compound, space group, case, functional, remark, result
(110) B2 TiFe surface, -, 8.2 Å thick film, LDA, -, work function 4.60 eV
TiTaSi2, R-3m, "(11-20) surface, 3.6 Å film", PBE, -, density of states within about 0.2 eV of the Fermi level 0.629 states/eV per atom
Ti2Ag, I4/mmm, -, r2SCAN, -, density of states within about 0.2 eV of the Fermi level 0.595 states/eV per atom; mean Fermi velocity 3.804 10⁵ m/s
(100) TiMoN surface, Imma, 8.3 Å thick film, optB88-vdW, -, density of states within about 0.2 eV of the Fermi level 0.662 states/eV per atom
α-Ti, P63/mmc, -, PBEsol, -, density of states within about 0.2 eV of the Fermi level 1.122 states/eV per atom; mean Fermi velocity 2.662 10⁵ m/s
SiC3, R3m, "neutral vacant C site (next to 3 C and 1 Si), biaxially strained by -0.75% in the (0001) plane ({111} in cubic notation), cell of 28 atoms, silicon-rich conditions", TPSS, doubtful: it includes the strain energy of another functional's geometry, formation energy 3.00 eV
(0001) CrSi2-type TaGe2 surface, -, 4.5 Å thick film, PBEsol, -, mean distance to the nearest neighbour 2.627 Å; distance between the film's outermost nuclei 2.513 Å; shortest distance between two atoms 2.627 Å
ScTa2V, Pmm2, "Nb dopant on a Sc site, substitution level 1/8", PBE, doubtful, substitution energy -0.87 eV
TaNbN2, Imm2, -, WC, doubtful: it includes the strain energy of another functional's geometry, formation energy -1.56 eV/atom
Ta3SiC4, P-43m, "Ga dopant on a Ta site, 8.33% Ga doping", PBEsol, -, lattice constant a 4.697 Å; mean distance from the doped site to its 4 nearest neighbours 2.073 Å; change in volume per atom -0.482 %
alpha2-Ti3Al, -, "In dopant on an Al site, substitution level 1/6", LAK, -, substitution energy 0.78 eV
ordered K0.5Li0.5NbO3, R3, -, LDA, -, volume 11.8 Å³/atom
Zr2TaNb5N5, Pmm2, "neutral vacant Zr site (5-fold site), pure-element reservoirs, 26-atom supercell", PBEsol, -, formation energy 3.66 eV
GaAl2N3, Cm, "neutral vacant Al site (site 4 of 4), 36-atom host supercell", mBJ, -, net spin moment of the cell 3 μB; largest spin moment on one atom 0.553 μB
TiCo, Pm-3m, -, LDA, -, density of states within about 0.2 eV of the Fermi level 1.382 states/eV per atom; mean Fermi velocity 3.148 10⁵ m/s; largest spin moment on one atom 0.000 μB
Ta5NbN6, P-62m, -, MACE-MPA-0 (machine-learned potential), -, shear modulus (Hill average) 90.08 GPa; Young's modulus (Hill average) 249.1 GPa; elastic constant C11 471.2 GPa; elastic constant C12 327.5 GPa; elastic constant C13 262.5 GPa; elastic constant C33 530.6 GPa